Calculated properties

At the HSE level, triclinic P$_{4}$O$_{7}$Se (#2) shows a computed least direct gap of 4.69 eV. At the r²SCAN level, Zr5Co (Cmcm) shows a volume of 21.0 Å³/atom. At the r2SCAN+rVV10 level, the (111) surface of rock-salt SnTe shows a surface energy of 0.39 J/m2. At the HSE level, SnVO2 (C2/m) shows a computed band gap of 0.00 eV. At the r²SCAN level, orthorhombic FeGaAl (#47) shows a density of 5.47 g/cm³, an energy above competing phases of 13 meV/atom, a cohesive energy of 3.87 eV/atom and a states at Fermi level of 0.09 per eV per atom. At the DD-RSH-CAM with spin-orbit coupling level, tetragonal ZnIn$_{2}$SnP$_{4}$ (#121) shows a computed excess of the least direct gap over the band gap by DD-RSH-CAM of 0.00 eV. At the the RPA on a reaction (on r2SCAN's orbitals, with some energies from r2SCAN) level, α-Sn$_{2}$P$_{2}$O$_{7}$ (remark: from its rivals) shows a mean voltage with Li down to 1.5 V by the RPA of 2.70 V. At the r²SCAN level, trigonal CaMn$_{2}$As$_{2}$ (#164) shows a volume of 21.5 Å³/atom. At the r²SCAN level, hexagonal Ni$_{2}$HfSb (#194) shows a shear modulus of 69 GPa and a Young's modulus of 182 GPa. At the r2SCAN+U level, tetragonal NiTaO$_{4}$ (#109) shows a net magnetic moment of 0.17 μB/atom. According to r2SCAN+rVV10, the (01-15) surface of InSbSe2 (R-3m) (remark: perhaps lowered by a distortion) has a surface energy of 0.34 J/m2. Experiment gives Co2SiO4 (Pnma) a formation enthalpy of -353 kcal/mol (single crystal, 298 K). According to HSE, cubic Co$_{2}$SiO$_{4}$ (#227) has a formation energy of -2.08 eV/atom.